First-principles data

Task: estimate the TASK result for N in place of O near the interface of amorphous SiO2 atop amorphous InGaZnO4 in model 2 (1.5 Å into the amorphous InGaZnO4 from interface 1) (remark: one site in one model; a metastable level in HSE06; the glass itself may hold the carrier; the defect moves or rebonds away from this site; a nearby site is lower; a lower state of another sort isn't counted; includes a wider rearrangement of the stack; an unsure charge correction; the same calculation in HSE06 missed its lab check).
Answer: E_t − E_v (+4/+3), a-InGaZnO4 2.32 eV